First-principles data

HSE06 predicts that Ba<sub>2</sub>SrNiO<sub>4</sub> (C2/c) has a formation energy per atom of -2.29 eV per atom.
SevenNet-l3i5 (machine-learned potential) predicts that LiIBr2 (R-3m) has a formation energy per atom of -0.90 eV per atom.
LDA gives CuAgZnTiS<sub>4</sub> (I-4) (remark: doubtful: it includes the strain energy of another functional's geometry) a formation energy per atom of -0.77 eV per atom.
HSE06 predicts that Y2ScInN4 (P4/mmm) has a formation energy per atom of -1.35 eV per atom.